First-principles data

polar orthorhombic ZrO2 (Pca2₁) with N on 3.12% of anion sites, charge-compensated by vacancies on 1.56% of O sites, (001) film at 0% biaxial strain, Zr32O61N2 cell, single domain, axis 1 the long one and 3 along the polarization as counted from fluorite by r2SCAN+rVV10 (remark: not checked against measurements) => effective d33 of a film clamped by its substrate, along the film normal -3.26 pm/V
tetragonal (P42/nmc) Hf0.5Zr0.5O2 with Ce on 25% of the cation sites, stress-free, one quasi-random Hf12Zr12Ce8O64 cell by r2SCAN+rVV10 => shortest edge length of the pseudo-cubic unit cell 5.159 angstrom, intermediate pseudocubic lattice constant 5.167 angstrom, longest pseudocubic lattice constant 5.268 angstrom
substitutional nitrogen impurity (N_O) in amorphous In-Ga-Zn-O of composition In:Ga:Zn = 3:1:2, at an O site originally bonded to Zn at 1.93 Å, Zn at 1.94 Å, In at 2.05 Å by HSE06 (relaxed in HSE06) (remark: a learned potential made the glass; not checked against measurements, and a related check on crystals missed; one site in one model) => effective Hubbard correlation energy U of the defect 0.51 eV
amorphous multicomponent oxide with In, Ga and Zn cations in a mole ratio of 1:1:2, O atom (bonded to 1 In and 2 Zn; 2.99 Å from the defect) at interstitial H (charge +1; as a hydroxyl; nearest metals Zn at 2.2 Å, Zn at 2.5 Å, In at 2.6 Å, In at 2.8 Å and In at 2.8 Å) by r²SCAN (remark: not checked against measurements; a learned potential made the glass; without the cell's charged background, about 0.2 eV higher per unit of positive charge; with the core hole its sign may differ) => ΔEB(O 1s, initial state) with respect to the pristine-film O average -0.10 eV, initial-state contribution to the O 1s binding energy shift, referenced to the same atom with no defect present 0.46 eV